monoclinic Si2H6ICl in Cm | r²SCAN+D4 | enthalpy of formation: -0.2 eV per atom
Li2InAlS4 in I-4 | r²SCAN+rVV10 | enthalpy of formation: -1.3 eV per atom
tetragonal Cu3NbS4 in I-42m | r²SCAN+rVV10 | enthalpy of formation: -0.6 eV per atom
wurtz-stannite Li2CdSnS4 | DFT (PBE) | enthalpy of formation: -0.9 eV per atom
rhombohedral K3FeTe2O9 in R-3m | r2SCAN meta-GGA | enthalpy of formation: -1.5 eV per atom
rhombohedral Li2AlMoO4 in R-3m | HSE06 hybrid DFT | enthalpy of formation: -2.3 eV per atom
cubic EuGa2 in Fd-3m | DFT (PBE) | enthalpy of formation: -0.5 eV per atom
triclinic TlAg2CuTe2 in P-1 | r²SCAN+rVV10 | enthalpy of formation: -0.1 eV per atom
tetragonal SrSO4 in I41/a | DFT (PBE) | enthalpy of formation: -2.2 eV per atom [observed: SrSO4 (Pnma): formation enthalpy -2.4956 eV/atom (298 K)]
tetragonal Tl3ZnBr5 in I4/mcm | r²SCAN+rVV10 | enthalpy of formation: -1.0 eV per atom
Ce2NCl3 in Ibam | r2SCAN meta-GGA | enthalpy of formation: -2.5 eV per atom
rhombohedral ZrNF in R-3m | rev-vdW-DF2 | enthalpy of formation: -2.6 eV per atom
hexagonal Mn2FeBe3 in P63/mmc | r2SCAN meta-GGA | enthalpy of formation: -0.1 eV per atom
KNaTeO3 in P63 | DFT (PBE) | enthalpy of formation: -1.4 eV per atom
monoclinic SrTa2O6 in C2/m | DFT (PBE) | enthalpy of formation: -3.0 eV per atom
orthorhombic SnO2 in Cmmm | HSE06 hybrid DFT | enthalpy of formation: -1.4 eV per atom [observed: SnO2 (tetragonal, P42/mnm): formation enthalpy -577.63 kJ/mol (298 K)]